Simulation summary

When RhPd5In2 [Pbam] is calculated with r²SCAN, the electric field gradient V_zz at Rh is 1.70 ×10²¹ V/m², the EFG asymmetry parameter η at the Rh site is 0.79, the electric field gradient V_zz at In is 1.08 ×10²¹ V/m², the EFG asymmetry parameter η at the In site is 0.41, the magnitude of e²qQ/h at the In site is 20.2 MHz and the frequency of the uppermost In NQR line is 3.33 MHz.
We ran r2SCAN+rVV10 on Ba4PbCl10 [R-3m] and found that its electron mass m* in the basal (ab) plane is 1.5 m_e.
When La2NiCu5 [Cmcm] is calculated with r²SCAN, the ω_p is 3.36 eV, the v_F,rms is 3.90 ×10⁵ m/s, the λ × ρ_0 is 17.9 ×10⁻¹⁶ Ω m², the lowest Drude plasma frequency is 2.18 eV, the maximum Drude plasma frequency is 3.83 eV and the product of resistivity and electron mean free path along the most favourable axis is 13.7 ×10⁻¹⁶ Ω m².
When Li2PoO3 [Cmme] is calculated with r2SCAN+rVV10, the electron band mass is 1.10 m_e.
When Ca11SnSb9 [Iba2] is calculated with r2SCAN+rVV10, the nearest-neighbour spacing d(Sb–Sb) is 2.84 angstrom, the d_NN(Sn–Sb) is 2.91 angstrom and the d_NN(Ca–Sb) is 3.03 angstrom.
We ran r²SCAN on Y3NiAg2In3 [P-62m] (remark: metallic, and in good metals electrons carry most of the heat) and found that its Pugh's ratio B/G is 2.25, its longitudinal sound velocity v_L is 4.21 km/s, its transverse sound velocity is 2.22 km/s, its mean sound speed is 2.48 km/s, its characteristic Debye temperature Θ is 264 K and its theoretical minimum κ_L is 0.61 W m⁻¹ K⁻¹.
When Rb2PbCl2F4 [I4/mmm] is calculated with r2SCAN+rVV10, the n(Cl 3p) per atom summed over filled states is 5.5, the occupied Cl 3p band centre relative to the VBM is -0.31 eV, the n(F 2p) per atom summed over filled states is 5.6 and the occupied F 2p band centre relative to the VBM is -1.53 eV.
We ran r2SCAN+rVV10 on USbTe [P4/nmm] and found that its product of resistivity and electron mean free path along the least favourable axis is 236 ×10⁻¹⁶ Ω m² and its spin polarization of the current is -74 %.
When CaEr2S4 [Pnma] is calculated with r²SCAN, the d_NN(Er–S) is 2.68 angstrom and the d_NN(Ca–S) is 2.87 angstrom.
When Ba2PtZn7 [P-4m2] is calculated with r²SCAN, the absorptive part of the interband relative permittivity at 3 eV is 6.8 and the absorptive part of the interband relative permittivity at 5 eV is 4.9.
We ran r2SCAN+rVV10 on La3SbTe2 [C2/c] and found that its elastic stiffness C44 is 51.3 GPa, its elastic stiffness C55 is 50.7 GPa, its elastic stiffness C66 is 33.6 GPa, its elastic stiffness C15 is -24.0 GPa, its elastic stiffness C25 is 24.6 GPa and its elastic stiffness C35 is 0.3 GPa.
When Y3AlO6 [R-3] is calculated with r²SCAN, the electric field gradient V_zz at Y is -5.87 ×10²¹ V/m² and the EFG asymmetry parameter η at the Y site is 0.29.
When TlVF4 [P2_1/m] is calculated with r2SCAN+U, the atomic volume is 16.0 A^3/atom.
We ran r2SCAN+U+rVV10 on Rb3AgCu2Cl8 [C2/m] and found that its n(Rb 4p) per atom summed over filled states is 6.0, its occupied Rb 4p band centre relative to the VBM is -9.67 eV, its n(Ag 4d) per atom summed over filled states is 9.7, its occupied Ag 4d band centre relative to the VBM is -2.79 eV, its n(Cu 3d) per atom summed over filled states is 9.4 and its occupied Cu 3d band centre relative to the VBM is -3.42 eV.
We ran r²SCAN on Tb3WB7 [Cmcm] and found that its absorptive part of the interband relative permittivity at 3 eV is 11 and its absorptive part of the interband relative permittivity at 5 eV is 9.5.
When WRh6Sn [P4/mmm] is calculated with r²SCAN, the absorption cross section per particle volume (C_abs/V) for a small sphere immersed in water, 400 to 700 nm is 7.5 μm²/μm³ and the absorption cross section per particle volume (C_abs/V) for a small sphere immersed in water, 700 to 1350 nm is 2.4 μm²/μm³.